DFT results

- orthorhombic RbCa₂TaO₅ (Immm, No. 71): DFT (r2SCAN) formation energy per atom -3.0 eV atom⁻¹
- orthorhombic In₂BiPO₈ (Immm, No. 71): hybrid DFT (HSE06) formation energy per atom -1.4 eV atom⁻¹
- tetragonal YbRu₂Si₂ (I4/mmm, No. 139): DFT (PBEsol) formation energy per atom -0.8 eV atom⁻¹
- Ca3Be2Cu2As4 (P-3m1): DFT (r2SCAN) formation energy per atom -0.8 eV atom⁻¹
- hexagonal TiGe₂C₃ (P6₃mc, No. 186): PET-MAD-S 1.6+D3(BJ) (machine-learned potential) formation energy per atom 0.2 eV atom⁻¹
- rhombohedral Nb₂RuAl₃ (R-3m, No. 166): DFT (PBEsol) formation energy per atom -0.4 eV atom⁻¹
- V2Mo2SSe7 (P3m1): DFT (PBEsol) (remark: doubtful: it includes the strain energy of another functional's geometry) formation energy per atom -0.7 eV atom⁻¹
- cubic TiRu₃B (Pm-3m, No. 221): SevenNet-0 (machine-learned potential) formation energy per atom -0.4 eV atom⁻¹
- tetragonal VGeBi (I4mm, No. 107): hybrid DFT (HSE06) formation energy per atom 0.2 eV atom⁻¹
- orthorhombic Ca₂PSb₂ (Immm, No. 71): DFT (r2SCAN) formation energy per atom -0.8 eV atom⁻¹
- InGa5Se6 (Cm): DFT (LDA) formation energy per atom -0.5 eV atom⁻¹
- hexagonal Ca₃As₂P (P-62m, No. 189): r²SCAN+D3(BJ) (remark: doubtful: it includes the strain energy of another functional's geometry) formation energy per atom -1.3 eV atom⁻¹
- TiAgCu4 (F-43m): PET-MAD-S 1.6 (machine-learned potential) formation energy per atom -0.1 eV atom⁻¹
- tetragonal CaHfSb (P4/nmm, No. 129): hybrid DFT (HSE06) (remark: doubtful: it includes the strain energy of another functional's geometry) formation energy per atom -0.8 eV atom⁻¹
- Ti3IrPdIn3 (P-6): r²SCAN+SOC formation energy per atom -0.5 eV atom⁻¹
- orthorhombic As₄Se₃O₄ (Amm2, No. 38): hybrid DFT (HSE06) formation energy per atom -0.3 eV atom⁻¹
- ScZrSi2Sb2 (P4mm): hybrid DFT (HSE06) formation energy per atom -0.6 eV atom⁻¹
- HfNb2 (P-62m): WC (remark: doubtful: it includes the strain energy of another functional's geometry) formation energy per atom 0.3 eV atom⁻¹
- monoclinic Hg₃SSe₂ (C2/c, No. 15): PET-OMat-S (machine-learned potential) formation energy per atom -0.1 eV atom⁻¹
- ZnPb2Br5Cl (Cm): r²SCAN+D3(BJ) (remark: doubtful: it includes the strain energy of another functional's geometry) formation energy per atom -1.2 eV atom⁻¹
- orthorhombic Ti₂TaPd₃Ge₃ (Amm2, No. 38): r²SCAN+SOC formation energy per atom -0.6 eV atom⁻¹
- monoclinic Y₆AsPSe₄ (C2/m, No. 12): DFT (LDA) (remark: doubtful: it includes the strain energy of another functional's geometry) formation energy per atom -1.9 eV atom⁻¹
- HfPt3S3Se5 (Pm): DFT (r2SCAN) (remark: doubtful: it includes the strain energy of another functional's geometry) formation energy per atom -0.7 eV atom⁻¹
- trigonal AgAsSe (P-3m1, No. 164): DFT (PBEsol) formation energy per atom 0.1 eV atom⁻¹